Calculated properties

Q: What does rev-vdW-DF2 give for the reaction Ru(tmm)(CO)3* → Ru(CH2C(CH)CH2)(CO)3* + H* on Ru(0001) (tmm: trimethylenemethane) (remark: this method puts whole depositions too far uphill; a ligand is bound by another atom than usual)?
A: The reaction energy (each species adsorbed separately) is -0.92 eV.

Task: estimate the RPBE//rev-vdW-DF2 result for the H-transfer step from adsorbed CH₂N to the Mo(110) surface, CH₂N* → HCN* + H* (remark: not checked against measurements).
Answer: reaction energy (each species adsorbed separately) -0.59 eV